First-principles data

[r2SCAN+rVV10] Ag2FeGeSe4 in Pm, Sb substituting for Ge, 1 in 4 (remark: doubtful: the moment doesn't fit the electron count, so bands are partly filled on this k-mesh): calculated energy gap between occupied and unoccupied states = 0.000 eV